DFT (LDA) predicts that ScTi3 in Cmcm has a near-Fermi-level density of states (DOS, window half-width ≈ 0.2 eV) of 0.947 states/eV per atom.
mBEEF predicts that a neutral interstitial hydrogen atom in tetragonal Tl2HgSiTe4 in I-42m (32-atom cell) has a total spin moment m_s of the cell of 0.998 Bohr magnetons and a max. atomic spin moment m_s of 0.198 Bohr magnetons.
DFT-HSE06 gives neutral antisite cobalt on the selenium sublattice in shandite-type Co3Sn2Se2 (28-atom cell) a near-Fermi-level density of states (DOS, window half-width ≈ 0.4 eV) of 0.181 states/eV per atom, a spin polarisation near the Fermi level of 28.55 % and a max. atomic spin moment m_s of 2.003 Bohr magnetons.
DFT-r2SCAN gives a cadmium substitutional on calcium in rhombohedral SrCaPI in R3m (1 in 7) a unit-cell parameter a of 4.407 Å, a lattice parameter c of 22.95 Å, an avg. dopant–NN distance (3 neighbors) of 2.604 Å and a relative variation of the volume per atom of -0.434 %.
EAM (force field) predicts that Ni2Al in Pnma has a Voigt–Reuss–Hill shear modulus of 30.71 GPa, a VRH-averaged elastic modulus E of 81.66 GPa, a Poisson's ratio (Voigt–Reuss–Hill average) of 0.330, an aggregate compressional wave velocity V_P of 4.368 km s⁻¹, a transverse sound velocity v_t of the polycrystalline aggregate of 2.202 km s⁻¹ and a Debye characteristic temperature from elastic data of 315.8 K.
DFT-r2SCAN gives a hexagonal MoNiCu(11-20) slab in P-6m2 (10.2 Å film) a specific surface energy of 2.69 J/m².
BEEF-vdW gives a thin (010)-oriented layer of CuP4 (about 7 Å thick, with Sb for the outermost P) a work function Φ of 4.45 eV.
MACE-MPA-0 (machine-learned potential) predicts that trigonal Mn2AlO6 in P-31m (remark: without LO-TO splitting) has a highest optical phonon frequency at Γ of 638 cm-1.
DFT-PBEsol gives Hf2Ta6SiGe3 in C2 a formation enthalpy of -0.48 eV/atom.
HISS gives a thin (010)-oriented layer of BaSr2Ga2Si2 (about 12 Å thick (on the ordered crystal's own axes), with Na for the outermost Ba) a computed VBM–CBM gap of 0.00 eV.
HSEsol gives a monoclinic NaNiO2(110) slab in P21/c (11.7 Å film) a max. atomic spin moment m_s of 1.574 Bohr magnetons.
HSE12s gives the (101) surface of ZrNb4Mn5 in P4/mmm (6.0 Å film) a near-Fermi-level density of states (DOS, window half-width ≈ 0.2 eV) of 0.655 states/eV per atom, a spin polarisation near the Fermi level of -23.75 % and a max. atomic spin moment m_s of 4.341 Bohr magnetons.
DFT-r2SCAN gives EuZnIn in Imm2 a formation enthalpy of -0.50 eV/atom.
DFT-r2SCAN predicts that a rhodium substitutional on aluminum in tetragonal Pt3Al in P4/mbm (1 in 8) has a unit-cell parameter a of 5.509 Å, a lattice parameter c of 7.784 Å, an avg. dopant–NN distance (10 neighbors) of 2.764 Å and a relative variation of the volume per atom of 0.117 %.
DFT (LDA) gives the (010) surface of ZnTiN2 in Pna21 (13.0 Å film) a computed lowest direct bandgap of 2.133 eV.
rev-vdW-DF2 predicts that tetragonal BaSn2Ge2 in I4/mmm has a near-Fermi-level density of states (DOS, window half-width ≈ 0.4 eV) of 0.379 states/eV per atom.
r2SCAN+D3(BJ) gives In substituting for Sn in ZrTiSnSe6 in P3m1 (1 in 4) a unit-cell parameter a of 3.724 Å, a lattice parameter c of 18.30 Å, an avg. dopant–NN distance (6 neighbors) of 2.714 Å and a relative variation of the volume per atom of -0.689 %.
DFT-r2SCAN predicts that the (110) surface of Cs5HF4 in I4/m (13.4 Å film) has an E_vac − E_VBM of 3.22 eV.
HSE06+D3 gives a 2D slab of orthorhombic ScInS3 in Cmc21 (2 layers) a computed VBM–CBM gap of 3.00 eV.
mTASK gives a tungsten substitutional on manganese in a sheet of MgMn2O8 (1 in 6) (remark: doubtful: the run may have ended in a false, metastable or unconverged electronic or spin state) a max. atomic spin moment m_s of 0.502 Bohr magnetons.
HSEsol gives a cubic CaMgAgGa(110) slab in F-43m (4.9 Å film) a near-Fermi-level density of states (DOS, window half-width ≈ 0.2 eV) of 0.336 states/eV per atom.
SCAN+rVV10 gives HoPd2Si2 in I4/mmm a magnetic moment per atom of 0.80 μ_B/atom.
DFT-PBEsol predicts that rhombohedral SrBi2ZrO6 in R3 has an average volume per atom of 15.5 Å^3/atom.
DFT-HSE06 predicts that a rhombohedral ordered Hg0.4Zn0.6Te(11-20) slab in R3m (4.4 Å film) has an E_vac − E_VBM of 5.74 eV.